Simulation summary

PBEsol on HSE06 geometries predicts that As on Si's site next to O on C's site in 4H-SiC [P63mc] (4H polytype, charge +2, spin 1/2, on the hexagonal site of C and the quasi-cubic site of Si, about Cs symmetry, nucleus: C with 3 Si at 1.89 to 1.90 Å and 1 As at 1.90 Å, 1.9 Å from the atom with the most spin) has an isotropic ¹³C hyperfine coupling constant of 7.04 MHz, a dipolar ¹³C hyperfine coupling constant T (A∥ = a_iso + 2T) of 8.41 MHz and a spin density integrated over the atom's Voronoi cell of 0.080 electrons.